1. NaLi2BP2O8 [P-1]: r2SCAN B 2p orbital occupancy per atom 1.1, B 2p-band center vs. VBM (occupied states) -6.56 eV, P 3p orbital occupancy per atom 1.1, P 3p-band center vs. VBM (occupied states) -5.07 eV, O 2p orbital occupancy per atom 5.1, O 2p-band center vs. VBM (occupied states) -2.67 eV
2. La₂N₂Se [C2/c]: r2SCAN Se 4p orbital occupancy per atom 4.6, Se 4p-band center vs. VBM (occupied states) -3.16 eV
3. AmS2O9 [P-1]: r2SCAN O 2p orbital occupancy per atom 4.6, O 2p-band center vs. VBM (occupied states) -2.95 eV
4. NiHf2S4 [Fd-3m]: r2SCAN Ni 3d orbital occupancy per atom 8.9, occupied Ni 3d band center relative to the Fermi level -1.08 eV, Hf 5d orbital occupancy per atom 2.8, S 3p orbital occupancy per atom 4.6, occupied S 3p band center relative to the Fermi level -4.51 eV